Simulation summary

Within DFT-HSE06, monoclinic Cd2Si2SbAs3 (#5) is found to have a density of 5.130 g/cm3, an average nearest-neighbor distance of 2.460 Å, a lattice parameter along the a axis of 12.62 Å, a b lattice parameter of 5.990 Å, a c-axis length of 6.058 Å and an angle between the a and c axes of the conventional cell of 117.5 deg.
Within r2SCAN+D3(BJ), monoclinic Ti4S6TeSe (#8) is found to have a density of 3.963 g/cm3, an average nearest-neighbor distance of 2.442 Å, a lattice parameter along the a axis of 11.97 Å, a b lattice parameter of 6.897 Å, a c-axis length of 8.450 Å and an angle between the a and c axes of the conventional cell of 134.8 deg.
Within DFT-r2SCAN, hexagonal Co6PdMn (#187) is found to have a density of 9.075 g/cm3, an average nearest-neighbor distance of 2.493 Å, a lattice parameter along the a axis of 5.089 Å, a c-axis length of 4.200 Å and an average nearest-neighbor distance around Co (CN = 12) of 2.550 Å.
triclinic Sn4Al2O11 (#2) was studied in r2SCAN+D3(BJ), where its density equals 5.565 g/cm3, its average nearest-neighbor distance equals 1.929 Å, its lattice parameter along the a axis equals 5.259 Å, its b lattice parameter equals 5.261 Å, its c-axis length equals 7.988 Å and its average nearest-neighbor distance around Sn (CN = 4) equals 2.034 Å.
tetragonal Ac4O4Br3Cl (#107) was studied in DFT-r2SCAN, where its density equals 7.488 g/cm3, its average nearest-neighbor distance equals 2.780 Å, its lattice parameter along the a axis equals 6.073 Å, its c-axis length equals 15.00 Å, its average nearest-neighbor distance around Br (CN = 18) equals 3.713 Å and its average nearest-neighbor distance around Cl (CN = 18) equals 3.687 Å.
Within DFT-r2SCAN, orthorhombic Ni3Ir3GeSi5 (#25) is found to have a density of 10.44 g/cm3, an average nearest-neighbor distance of 2.358 Å, a lattice parameter along the a axis of 2.914 Å, a b lattice parameter of 3.552 Å, a c-axis length of 14.83 Å and an average nearest-neighbor distance around Ir (CN = 6) of 2.501 Å.
Within DFT-r2SCAN, monoclinic Si8GeCSn6 (#8) is found to have a density of 4.425 g/cm3, an average nearest-neighbor distance of 2.386 Å, a lattice parameter along the a axis of 27.80 Å, a b lattice parameter of 4.051 Å, a c-axis length of 7.037 Å and an angle between the a and c axes of the conventional cell of 104.6 deg.
Within r2SCAN+D3(BJ), monoclinic TeS (#5) is found to have a density of 4.569 g/cm3, an average nearest-neighbor distance of 2.447 Å, a lattice parameter along the a axis of 12.81 Å, a b lattice parameter of 4.450 Å, a c-axis length of 7.545 Å and an angle between the a and c axes of the conventional cell of 126.0 deg.